| Compound | System | Method | Remark | Result |
|---|---|---|---|---|
| amorphous HfO$_{2}$ with 6.7 OH/nm² | dimethylbis(methylcyclopentadienyl)hafnium adsorbed on a full inhibitor layer of acetylacetone (enol) (bound by Hacac + OH* → C5H7O2* + H2O; 3.3 per nm²), simulation cell cross-section 1.19 nm² | transition-state theory on r²SCAN+rVV10 | not checked against measurements; one patch of a glass that a learned potential made; with estimated vibrations | Arrhenius activation energy of molecular desorption (250 °C) 0.59 eV; log10 of the prefactor of molecular desorption in s⁻¹ (250 °C) 18.4; log10 of the rate constant of molecular desorption in s⁻¹ (150 °C) 11.3; log10 of the rate constant of molecular desorption in s⁻¹ (250 °C) 12.7 |
| W (110), bare | triisobutylaluminium adsorbed on a full inhibitor layer of (dimethylamino)trimethylsilane (bound by SiMe3(NMe2) → SiC5H14N* + ½ H2; 2.0 per nm²), simulation cell cross-section 1.48 nm² | transition-state theory on r²SCAN+rVV10 | not checked against measurements; with estimated vibrations | Arrhenius activation energy of molecular desorption (250 °C) 0.73 eV; log10 of the prefactor of molecular desorption in s⁻¹ (250 °C) 19.4; log10 of the rate constant of molecular desorption in s⁻¹ (150 °C) 10.7; log10 of the rate constant of molecular desorption in s⁻¹ (250 °C) 12.4 |
| amorphous WO3 with 4.1 OH per nm² (a model of tungsten's native oxide), carrying the product of O-H* + Mo(cht)(CO)3 → O-Mo(CO)3(cht·H)* | H2 adsorbed, simulation cell cross-section 1.46 nm² | transition-state theory on optB88-vdW//r²SCAN+rVV10 | not checked against measurements; one patch of a glass that a learned potential made; the precursor's own reaction is doubtful | Arrhenius activation energy of molecular desorption (250 °C) 0.05 eV; log10 of the rate constant of molecular desorption in s⁻¹ (150 °C) 11.8; log10 of the rate constant of molecular desorption in s⁻¹ (250 °C) 11.9; log10 of the rate constant of molecular desorption in s⁻¹ (350 °C) 12.0; log10 of the rate constant of molecular desorption in s⁻¹ (450 °C) 12.0 |
| bare TiN(100) | (ethylcyclopentadienyl)(pyrrolyl)ruthenium adsorbed on a full inhibitor layer of acetic acid (bound by AcOH → C2H3O2* + ½ H2; 5.6 per nm²), less one molecule per cell,, 1.78 nm² cell | transition-state theory on rev-vdW-DF2//r²SCAN+rVV10 | not checked against measurements; its electronic state is in doubt; with estimated vibrations | Arrhenius activation energy of molecular desorption (250 °C) 1.14 eV; log10 of the rate constant of molecular desorption in s⁻¹ (150 °C) 4.3; log10 of the rate constant of molecular desorption in s⁻¹ (250 °C) 7.0; log10 of the rate constant of molecular desorption in s⁻¹ (350 °C) 8.7 |
| methylated amorphous SiO2 (a model of SiOCH), with 2.8 Si-CH3 and 1.4 OH per nm² | bis(ethylcyclopentadienyl)ruthenium adsorbed on a full inhibitor layer of (3-aminopropyl)triethoxysilane (bound by APTES + H* → SiC7H18NO2* + C2H6O; 0.7 per nm²), 1.45 nm² cell | transition-state theory on HSE06-D3(BJ)//r²SCAN+rVV10 | not checked against measurements; one patch of a glass that a learned potential made; the slab may have a lower form; with estimated vibrations | Arrhenius activation energy of molecular desorption (250 °C) 0.81 eV; log10 of the rate constant of molecular desorption in s⁻¹ (150 °C) 8.6; log10 of the rate constant of molecular desorption in s⁻¹ (250 °C) 10.5; log10 of the rate constant of molecular desorption in s⁻¹ (350 °C) 11.7 |
| Ru (0001), bare | bis(hexafluoroacetylacetonato)copper adsorbed on a full inhibitor layer of (dimethylamino)trimethylsilane (bound by SiMe3(NMe2) → SiC5H14N* + ½ H2; 1.9 per nm²), less one molecule per cell,, simulation cell cross-section 1.57 nm² | transition-state theory on optB88-vdW//r²SCAN+rVV10 | not checked against measurements; with estimated vibrations | Arrhenius activation energy of molecular desorption (250 °C) 3.57 eV; log10 of the rate constant of molecular desorption in s⁻¹ (150 °C) -21.2; log10 of the rate constant of molecular desorption in s⁻¹ (250 °C) -13.0; log10 of the rate constant of molecular desorption in s⁻¹ (350 °C) -7.5 |
| Pt (111), bare | bis(2,4-dimethylpentadienyl)ruthenium adsorbed, simulation cell cross-section 1.07 nm² | transition-state theory on optB88-vdW//r²SCAN+rVV10 | not checked against measurements; its electronic state is in doubt; the adsorbed molecule has a nearly broken bond | Arrhenius activation energy of molecular desorption (250 °C) 2.36 eV; log10 of the rate constant of molecular desorption in s⁻¹ (150 °C) -8.1; log10 of the rate constant of molecular desorption in s⁻¹ (250 °C) -2.7; log10 of the rate constant of molecular desorption in s⁻¹ (350 °C) 1.0; log10 of the rate constant of molecular desorption in s⁻¹ (450 °C) 3.6 |
| amorphous MoO3 with 4.1 OH per nm² (a model of molybdenum's native oxide) | MoO2Cl2 adsorbed on a full inhibitor layer of bis(dimethylamino)dimethylsilane (bound by SiMe2(NMe2)2 + H* → SiC4H12N* + C2H7N; 2.0 per nm²), less one molecule per cell,, 1.46 nm² cell | transition-state theory on HSE06-D3(BJ)//r²SCAN+rVV10 | not checked against measurements; one patch of a glass that a learned potential made; with estimated vibrations | Arrhenius activation energy of molecular desorption (400 °C) 0.69 eV; log10 of the rate constant of molecular desorption in s⁻¹ (250 °C) 9.8; log10 of the rate constant of molecular desorption in s⁻¹ (400 °C) 11.3; log10 of the rate constant of molecular desorption in s⁻¹ (550 °C) 12.2 |